r2SCAN run on tetragonal Sr₃LaTi₄N₈ [P4mm] finished: total magnetic moment per atom = 0.0 μB/atom
r2SCAN run on Sr2HgSn [Fm-3m] finished: total magnetic moment per atom = 0.0 μB/atom
r2SCAN run on Cs4NiPdSbP3 [Amm2] finished: total magnetic moment per atom = 0.0 μB/atom
r2SCAN run on rhombohedral CaC₆ [R3̄m] finished: total magnetic moment per atom = 0.0 μB/atom
r2SCAN run on tetragonal HfZr₂TiN₄ [P4/mmm] finished: total magnetic moment per atom = 0.0 μB/atom
r2SCAN+U run on TiOSe [P213] finished: total magnetic moment per atom = 0.0 μB/atom
r2SCAN+D3 run on Sr2TiTaO6 [I4/m] finished: total magnetic moment per atom = 0.0 μB/atom
r2SCANh run on monoclinic Pb₃W₂O₉ [C2] finished: total magnetic moment per atom = 0.0 μB/atom
r2SCAN run on SnIrO4 [Cmmm] finished: total magnetic moment per atom = 0.0 μB/atom
r2SCAN+rVV10 run on kesterite Ag₂ZnSnS₄ finished: total magnetic moment per atom = 0.0 μB/atom
r2SCAN run on trigonal SrPb₂ [P3̄m1] finished: total magnetic moment per atom = 0.0 μB/atom
r2SCAN run on cubic ReAl [Pm3̄m] finished: total magnetic moment per atom = 0.0 μB/atom